First-principles data

bare RuAl(110), surface Ru atom (bonded to 6 Al and 4 Ru, and to Hf and I of the adsorbate; 0.1 Å above the adsorbate-free surface's top heavy atom; one of 2 alike) beside intact adsorbed HfI4, coverage 1.00 per nm² | RPBE ΔSCF on r²SCAN+rVV10 geometries (remark: its lab check passed, but had no case like this; partly dissociated, with a bond stretched by over 18%; its calibration, in a metal, may not carry over) | Ru 3d5/2 core-electron binding energy (CEBE) from E_F on a scale anchored to one measured line: 279.05 eV
amorphous In-Zn oxide (In:Zn = 2:1), O atom (neighbours Zn at 2.00 Å (which has 4 O), In at 2.08 Å (4 O), In at 2.17 Å (5 O), In at 2.31 Å (6 O); 2.79 Å from the defect) at an O vacancy (charge +1; the missing O was bonded to 3 In; nearest metals In at 1.9 Å, In at 2.1 Å, In at 2.2 Å, Zn at 3.5 Å and Zn at 3.6 Å) | LAK on r²SCAN geometries (remark: not checked against measurements; a learned potential made the glass; the structure isn't a minimum in HSE06; it may ionize in a larger cell; this form is never the stable one in HSE06) | isotropic component of the ¹⁷O hyperfine tensor: -53.6 MHz | principal value of A(¹⁷O) with the smallest magnitude: -44.1 MHz | principal ¹⁷O HFCC (middle in magnitude): -44.3 MHz | ¹⁷O hyperfine tensor eigenvalue of greatest magnitude: -72.2 MHz
gas-phase dissociative electron attachment e⁻ + TiCpH3 → TiCpH2⁻ + H | CCSD(T)//ωB97X-D3(BJ) (remark: not checked against measurements; some of this molecule's thresholds have a large triples correction) | thermochemical onset at 0 K: 1.65 eV
I2* → 2 I* on Si-terminated PtSi(011) (b < a < c setting) | RPBE//rev-vdW-DF2 (remark: no saddle, as the path falls straight to the products; a reactant or product has no intact minimum) | apparent activation energy along the proposed path, relative to the reactant in the gas phase: -1.65 eV